Relaxed structures from a DFT study of H at the Σ13 (510)[001] symmetric tilt grain boundary in fcc Cu

They can include metastable forms and reference structures, such as a clean host or a free molecule. Learned potentials proposed many of the starting structures, and made any amorphous part.

A bicrystal and its third vector (Cu204H), relaxed in r2SCAN:
205
Lattice="10.727 0 0.0002 0 9.1162 0 0.0005 0 24.3649" pbc="T T T"
Cu 2.687 0.599 0.001
Cu 6.263 0.599 0.001
Cu 9.838 0.599 0.001
Cu 0.901 4.282 0
Cu 4.475 4.284 0.001
Cu 8.049 4.282 0.002
Cu 2.688 6.123 0.001
Cu 6.262 6.123 0.001
Cu 9.838 6.123 0.001
Cu 0.9 7.959 0.001
Cu 4.475 7.959 0.001
Cu 8.05 7.959 0.001
Cu 2.689 2.711 1.158
Cu 6.261 2.711 1.159
Cu 9.839 2.711 1.159
Cu 0.899 0.91 1.521
Cu 4.475 0.909 1.522
Cu 8.05 0.91 1.521
Cu 2.687 8.117 1.774
Cu 6.262 8.117 1.774
Cu 9.838 8.117 1.773
Cu 0.9 6.391 1.905
Cu 4.475 6.392 1.906
Cu 8.05 6.391 1.905
Cu 2.688 4.803 2.251
Cu 6.261 4.803 2.251
Cu 9.838 4.803 2.252
Cu 0.9 3.072 2.753
Cu 4.475 3.07 2.757
Cu 8.05 3.072 2.753
Cu 2.687 1.21 3.162
Cu 6.263 1.21 3.162
Cu 9.838 1.209 3.161
Cu 0.899 8.513 3.494
Cu 4.475 8.513 3.496
Cu 8.051 8.513 3.494
Cu 2.687 6.783 3.817
Cu 6.263 6.783 3.817
Cu 9.838 6.783 3.815
Cu 0.9 5.112 4.119
Cu 4.475 5.112 4.12
Cu 8.05 5.112 4.119
Cu 2.686 3.377 4.463
Cu 6.263 3.377 4.463
Cu 9.838 3.376 4.46
Cu 0.898 1.583 4.84
Cu 4.475 1.582 4.844
Cu 8.051 1.583 4.84
Cu 2.686 8.912 5.224
Cu 6.264 8.912 5.223
Cu 9.838 8.913 5.224
Cu 0.898 7.158 5.601
Cu 4.475 7.158 5.602
Cu 8.052 7.158 5.601
Cu 2.685 5.42 5.936
Cu 6.264 5.42 5.936
Cu 9.838 5.418 5.933
Cu 0.896 3.689 6.238
Cu 4.475 3.69 6.238
Cu 8.053 3.689 6.238
Cu 2.685 1.951 6.571
Cu 6.265 1.95 6.571
Cu 9.838 1.953 6.571
Cu 0.897 0.199 6.949
Cu 8.052 0.199 6.949
Cu 4.475 0.194 6.951
Cu 2.684 7.531 7.329
Cu 6.266 7.531 7.328
Cu 9.838 7.527 7.331
Cu 0.892 5.734 7.708
Cu 4.474 5.739 7.706
Cu 8.057 5.733 7.706
Cu 2.68 3.997 8.049
Cu 6.269 3.997 8.049
Cu 9.838 3.998 8.061
Cu 0.897 2.326 8.361
Cu 4.475 2.317 8.35
Cu 8.053 2.326 8.361
Cu 2.685 0.595 8.68
Cu 6.265 0.595 8.68
Cu 9.838 0.596 8.681
Cu 0.896 7.902 9.014
Cu 4.475 7.897 9.018
Cu 8.053 7.902 9.014
Cu 2.677 6.047 9.407
Cu 6.273 6.048 9.403
Cu 9.837 6.04 9.423
Cu 0.901 4.309 9.934
Cu 4.474 4.303 9.858
Cu 8.048 4.309 9.933
Cu 2.686 2.715 10.268
Cu 6.263 2.716 10.268
Cu 9.838 2.715 10.272
Cu 0.898 0.988 10.403
Cu 4.475 0.996 10.403
Cu 8.052 0.988 10.403
Cu 2.688 8.202 10.659
Cu 6.262 8.203 10.659
Cu 9.838 8.199 10.662
Cu 0.897 6.407 11.021
Cu 4.478 6.402 11.005
Cu 8.048 6.405 11.023
Cu 9.839 1.148 12.183
Cu 2.685 1.158 12.183
Cu 6.265 1.158 12.184
Cu 0.887 2.972 12.184
Cu 4.475 2.968 12.183
Cu 8.064 2.972 12.183
Cu 2.609 4.802 12.168
Cu 6.342 4.802 12.203
Cu 9.839 4.831 12.184
H 4.475 5.087 12.183
Cu 0.902 8.517 12.183
Cu 4.475 8.52 12.183
Cu 8.049 8.517 12.183
Cu 0.902 6.406 13.344
Cu 8.054 6.408 13.346
Cu 4.473 6.402 13.361
Cu 2.688 8.203 13.708
Cu 6.262 8.202 13.708
Cu 9.839 8.199 13.706
Cu 0.899 0.988 13.964
Cu 4.475 0.996 13.964
Cu 8.052 0.988 13.964
Cu 2.687 2.716 14.099
Cu 6.264 2.716 14.099
Cu 9.839 2.715 14.095
Cu 0.902 4.309 14.434
Cu 8.05 4.309 14.433
Cu 4.476 4.303 14.509
Cu 9.841 6.04 14.944
Cu 2.677 6.048 14.964
Cu 6.274 6.047 14.96
Cu 4.475 7.897 15.349
Cu 0.897 7.902 15.353
Cu 8.054 7.902 15.354
Cu 2.685 0.595 15.687
Cu 6.266 0.595 15.687
Cu 9.839 0.596 15.686
Cu 0.898 2.326 16.006
Cu 4.476 2.317 16.017
Cu 8.054 2.326 16.005
Cu 2.681 3.997 16.318
Cu 6.271 3.997 16.318
Cu 9.839 3.998 16.306
Cu 0.893 5.733 16.661
Cu 4.476 5.739 16.661
Cu 8.058 5.734 16.659
Cu 2.685 7.531 17.039
Cu 6.267 7.531 17.038
Cu 9.839 7.527 17.036
Cu 0.898 0.199 17.418
Cu 4.476 0.194 17.416
Cu 8.053 0.199 17.418
Cu 2.686 1.951 17.796
Cu 6.266 1.951 17.796
Cu 9.839 1.953 17.796
Cu 0.897 3.689 18.129
Cu 4.476 3.69 18.129
Cu 8.054 3.689 18.129
Cu 2.687 5.42 18.431
Cu 6.265 5.42 18.431
Cu 9.839 5.418 18.434
Cu 0.899 7.159 18.766
Cu 4.476 7.158 18.765
Cu 8.053 7.159 18.766
Cu 2.687 8.913 19.144
Cu 6.265 8.912 19.143
Cu 9.839 8.913 19.143
Cu 0.899 1.583 19.527
Cu 4.476 1.582 19.523
Cu 8.052 1.583 19.526
Cu 2.687 3.377 19.904
Cu 6.264 3.377 19.904
Cu 9.839 3.376 19.907
Cu 0.901 5.112 20.248
Cu 4.476 5.112 20.247
Cu 8.051 5.112 20.248
Cu 2.688 6.783 20.55
Cu 6.264 6.783 20.55
Cu 9.839 6.783 20.552
Cu 0.9 8.513 20.873
Cu 4.476 8.513 20.871
Cu 8.051 8.513 20.873
Cu 2.688 1.21 21.205
Cu 6.264 1.21 21.205
Cu 9.839 1.21 21.206
Cu 0.901 3.072 21.614
Cu 4.476 3.07 21.61
Cu 8.05 3.072 21.614
Cu 2.689 4.803 22.116
Cu 6.263 4.803 22.116
Cu 9.839 4.803 22.115
Cu 0.901 6.391 22.462
Cu 4.476 6.392 22.461
Cu 8.051 6.391 22.462
Cu 2.688 8.117 22.593
Cu 6.263 8.117 22.593
Cu 9.839 8.117 22.594
Cu 0.9 0.91 22.846
Cu 4.476 0.909 22.845
Cu 8.051 0.91 22.846
Cu 2.69 2.711 23.208
Cu 6.262 2.711 23.209
Cu 9.839 2.711 23.208

A bicrystal and its third vector (Cu68H), relaxed in r2SCAN:
69
Lattice="3.5757 0 0 0 9.1162 0.0021 0 0.0055 24.4157" pbc="T T T"
Cu 2.684 0.602 0.002
Cu 0.896 4.285 0.002
Cu 2.684 6.124 0.002
Cu 0.896 7.961 0.002
Cu 2.684 2.714 1.159
Cu 0.896 0.913 1.521
Cu 2.684 8.12 1.775
Cu 0.896 6.394 1.906
Cu 2.684 4.806 2.252
Cu 0.896 3.073 2.754
Cu 2.684 1.213 3.161
Cu 0.896 8.515 3.493
Cu 2.684 6.786 3.817
Cu 0.896 5.113 4.12
Cu 2.684 3.379 4.463
Cu 0.896 1.585 4.843
Cu 2.684 8.916 5.221
Cu 0.896 7.162 5.599
Cu 2.684 5.423 5.934
Cu 0.896 3.691 6.239
Cu 2.684 1.952 6.572
Cu 0.896 0.196 6.951
Cu 2.684 7.536 7.326
Cu 0.896 5.744 7.7
Cu 2.684 4 8.051
Cu 0.896 2.317 8.357
Cu 2.684 0.595 8.684
Cu 0.896 7.905 9.022
Cu 2.684 6.06 9.404
Cu 0.896 4.31 9.878
Cu 2.684 2.711 10.271
Cu 0.896 0.988 10.411
Cu 2.684 8.214 10.679
Cu 0.896 6.43 11.021
Cu 2.684 4.762 12.068
Cu 2.684 1.169 12.21
Cu 0.896 2.941 12.21
H 0.896 5.153 12.225
Cu 0.896 8.539 12.213
Cu 0.896 6.422 13.401
Cu 2.684 8.218 13.744
Cu 0.896 1.001 14.006
Cu 2.684 2.73 14.136
Cu 0.896 4.32 14.554
Cu 2.684 6.072 15.026
Cu 0.896 7.913 15.395
Cu 2.684 0.605 15.732
Cu 0.896 2.327 16.059
Cu 2.684 4.008 16.369
Cu 0.896 5.754 16.722
Cu 2.684 7.55 17.096
Cu 0.896 0.208 17.467
Cu 2.684 1.962 17.846
Cu 0.896 3.7 18.181
Cu 2.684 5.432 18.487
Cu 0.896 7.173 18.821
Cu 2.684 8.927 19.2
Cu 0.896 1.594 19.576
Cu 2.684 3.389 19.958
Cu 0.896 5.124 20.3
Cu 2.684 6.796 20.604
Cu 0.896 8.526 20.927
Cu 2.684 1.223 21.259
Cu 0.896 3.083 21.665
Cu 2.684 4.816 22.168
Cu 0.896 6.404 22.515
Cu 2.684 8.13 22.646
Cu 0.896 0.923 22.898
Cu 2.684 2.725 23.261
